Simulation summary

Formula & Symmetry & System & Theory & Result \\
\hline
TiTa$_{2}$NbAl$_{12}$ & Pmmm, #47 & - & DFT-LDA & N(E) within ~0.4 eV of E$_{F}$ 0.248 states/eV per atom \\
BaTaInSi$_{2}$ & Cmmm, #65 & with the lattice vectors of BaHfInSi$_{2}$ & DFT (PBE) & average nearest-neighbour interatomic distance 2.765 Å; mean distance between the tantalum site and the 6 closest atoms 2.742 Å \\
Pt4HfSi3 & Pm & - & DFT (PBE) & calculated bandgap energy 0.00 eV \\
TiW$_{2}$ & Cmmm, #65 & - & MACE-MPA-0 (machine-learned potential) & mean atomic volume 16.1 Å³/atom \\